Computed values

At the TASK on r2SCAN geometries level, 3C-SiC (F-43m) with V on 6.25% of the Si sites (3.0×10²¹ cm⁻³) (periodic array of neutral dopants, at the undoped r2SCAN lattice, site symmetry -42m, no spin-orbit coupling) (remark: not checked against measurements; another form is close in energy, and other methods may prefer it) shows an average energy of the next-to-lowest majority-spin V d band within the conduction band, from the valence band edge of 4.33 eV, a bottom of the second-lowest majority-spin V d level in the conduction band above the valence band edge of 3.99 eV, an upper edge of the second-lowest majority-spin V d resonance in the conduction band relative to the VBM of 4.84 eV, a filling of the second-lowest majority-spin V d level in the conduction band of 0.0 % and a V projection of the second-lowest majority-spin V d-like band in the CB of 47 %.

At the LAK on r2SCAN geometries level, SnO2:V (P42/mnm, 4.17% of the Sn sublattice, [V] = 1.1×10²¹ cm⁻³) (neutral dopants on a regular lattice, r2SCAN cell of the dopant-free crystal, SOC off) (remark: not checked against measurements) shows an average energy of the next-to-lowest majority-spin V d band within the conduction band, from the valence band edge of 4.13 eV, a bottom of the second-lowest majority-spin V d level in the conduction band above the valence band edge of 3.83 eV, an upper edge of the second-lowest majority-spin V d resonance in the conduction band relative to the VBM of 4.35 eV, a filling of the second-lowest majority-spin V d level in the conduction band of 0.0 % and a V projection of the second-lowest majority-spin V d-like band in the CB of 53 %.